Simulation summary

* Al3ScO6 (R3): revPBE (remark: doubtful: it includes the strain energy of another functional's geometry) ΔHf -3.0 eV/atom
* BiInAu4 (R3), under uniaxial strain of -3% in the [0001] direction: PBEsol average lateral strain 1.375 %
* molybdic anhydride (MoO3), 2D sheet: PBE VBM depth below vacuum 8.2 eV
* BaInAs (P3m1): RPBE CBM effective mass 0.44 m_0